| crystal | symmetry | case | functional | remark | result |
|---|---|---|---|---|---|
| La4YCu5 | P4/mmm, No. 123 | potassium replacing lanthanum (K(La)) (14-fold site), 25% K doping | WC | - | density of states within about 0.4 eV of the Fermi level 0.933 states/eV per atom |
| Zr5TiZn4 | P4/mmm | neutral Ti vacancy, 40-atom cell | r²SCAN+SOC | - | density of states within about 0.4 eV of the Fermi level 0.783 states/eV per atom |
| W2RuB2 | P4/mbm, No. 127 | - | r²SCAN | - | density of states within about 0.4 eV of the Fermi level 0.548 states/eV per atom |
| Y3CoAl3Sn2 | P31m, No. 157 | - | r²SCAN | - | density of states within about 0.4 eV of the Fermi level 0.366 states/eV per atom |
| Ti2VMoC4 | R3m, No. 160 | hafnium replacing titanium (Hf(Ti)) (site 1 of 2), sublattice concentration 1/8 | r²SCAN | doubtful: the cells may differ in a second way, such as a distortion that only some of them made, so their differences needn't come from the stated change | density of states within about 0.4 eV of the Fermi level 0.345 states/eV per atom |
| BaZn3Al4 | P4/mmm, No. 123 | tin replacing aluminum (Sn(Al)), sublattice concentration 1/16 | optB88-vdW | - | density of states within about 0.4 eV of the Fermi level 0.335 states/eV per atom |
| Li2Tl | Cmcm, No. 63 | - | r²SCAN+SOC | - | density of states within about 0.4 eV of the Fermi level 0.274 states/eV per atom |
| BaFe4Sb12 | Im-3 | - | GGA-PBEsol | - | density of states within about 0.4 eV of the Fermi level 0.745 states/eV per atom; spin polarisation near the Fermi level -41.93 %; largest spin moment on one atom 0.495 μB |